With HSE, we obtain for Mg$_3$ZnPb$_2$S$_4$Se$_2$ in P1, No. 1 (+0.75% isotropic strain within the (001) plane) a lattice constant a of 6.502 Å, a lattice constant b of 7.513 Å, a lattice constant c of 7.537 Å, a density of 4.354 g/cm³, a mean distance to the nearest neighbour of 2.501 Å and a shortest distance from Mg to its first shell of neighbours of 2.426 Å.